{"compound": "Nb2Mn3Ru", "space_group": "#12", "method": "r2SCAN", "electric field gradient Vzz at Nb [×10²¹ V/m²]": -2.00, "asymmetry parameter of the electric field gradient at Nb": 0.39, "magnitude of the Nb quadrupole coupling constant [MHz]": 15.5, "highest nuclear quadrupole resonance frequency of niobium [MHz]": 2.55, "electric field gradient Vzz at Ru [×10²¹ V/m²]": -1.14, "asymmetry parameter of the electric field gradient at Ru": 0.16}
{"compound": "Ba2Pt4ZnAs3", "space_group": "#115", "method": "r2SCAN", "electric field gradient Vzz at Ba [×10²¹ V/m²]": 2.23, "asymmetry parameter of the electric field gradient at Ba": 0.77, "magnitude of the Ba quadrupole coupling constant [MHz]": 12.7, "highest nuclear quadrupole resonance frequency of barium [MHz]": 6.96, "electric field gradient Vzz at Zn [×10²¹ V/m²]": 3.46, "asymmetry parameter of the electric field gradient at Zn": 0.00}
{"compound": "Mg2ZrAu3", "space_group": "#123", "method": "r2SCAN", "electric field gradient Vzz at Mg [×10²¹ V/m²]": 0.07, "asymmetry parameter of the electric field gradient at Mg": 0.00, "magnitude of the Mg quadrupole coupling constant [MHz]": 0.333, "highest nuclear quadrupole resonance frequency of magnesium [MHz]": 0.100, "electric field gradient Vzz at Zr [×10²¹ V/m²]": 1.26, "asymmetry parameter of the electric field gradient at Zr": 0.00}
{"compound": "V2WCr", "space_group": "#123", "method": "r2SCAN", "electric field gradient Vzz at Cr [×10²¹ V/m²]": -0.84, "asymmetry parameter of the electric field gradient at Cr": 0.00, "magnitude of the Cr quadrupole coupling constant [MHz]": 3.05, "highest nuclear quadrupole resonance frequency of chromium [MHz]": 1.53}
{"compound": "La5As4Se", "space_group": "#71", "method": "r2SCAN+rVV10", "electric field gradient Vzz at Se [×10²¹ V/m²]": 1.48, "asymmetry parameter of the electric field gradient at Se": 0.96}
{"compound": "CuAm2(SO4)2(TeO3)2", "space_group": "#2", "method": "r2SCAN+U", "electric field gradient Vzz at S [×10²¹ V/m²]": -1.73, "asymmetry parameter of the electric field gradient at S": 0.99, "magnitude of the S quadrupole coupling constant [MHz]": 2.90, "highest nuclear quadrupole resonance frequency of sulfur [MHz]": 1.67}
{"compound": "FeNiSi2", "space_group": "#8", "method": "r2SCAN", "electric field gradient Vzz at Fe [×10²¹ V/m²]": -2.23, "asymmetry parameter of the electric field gradient at Fe": 0.67, "electric field gradient Vzz at Ni [×10²¹ V/m²]": -1.60, "asymmetry parameter of the electric field gradient at Ni": 0.10, "magnitude of the Ni quadrupole coupling constant [MHz]": 6.28, "highest nuclear quadrupole resonance frequency of nickel [MHz]": 3.15}
{"compound": "DyZnPO", "space_group": "R-3m", "method": "r2SCAN", "electric field gradient Vzz at O [×10²¹ V/m²]": -1.85, "asymmetry parameter of the electric field gradient at O": 0.00, "magnitude of the O quadrupole coupling constant [MHz]": 1.14, "highest nuclear quadrupole resonance frequency of oxygen [MHz]": 0.343}